Computed values

HfMgN₂ (space group I4₁/amd) was studied in Boltzmann equation in r2SCAN, where its mean fractional phonon linewidth at T = 300 K from r²SCAN Boltzmann transport calculations equals 1.63 % and its κl,avg at T = 300 K (r²SCAN) equals 15.3 W/(m·K).